regular C-C bond with added 2 H near the interface of SiO2 on the polar faces of 4H-SiC (model 4), 4H-SiC(0001) Si-face/SiO2, interface no. 1, 1.1 Å on the semiconductor side | HISS (remark: one site in one model; shallow levels aren't counted; the defect moves or rebonds away from this site) | stable charge with the Fermi level at the VBM of 4H-SiC: 2 e | stable charge with the Fermi level at the CBM of 4H-SiC: 0.00 e